Computed values

Formula & System & Functional & Remark & C_Q(¹¹⁵In) [MHz] \\
\hline
glassy InGaZnO$_{4}$ & In atom (bonded to 6 O at 2.09 to 2.38 Å), quenched structure 5, no defects & HSE06 on r2SCAN geometries & such values missed their lab check, which had only other elements; a learned potential made the glass & 283 \\